HSE06+rVV10 on r2SCAN+rVV10 geometries run on one Ti atom on free-standing monolayer 1H-WS2 with a vacancy of one W and three of its S neighbours (cut from the upper face), where it lands from above, in a periodic sheet of 77 atoms finished: E_HOMO vs. vacuum level on the side with the atom = -6.07 eV, lowest unoccupied eigenvalue aligned to the electrostatic vacuum potential on the atom's side = -5.25 eV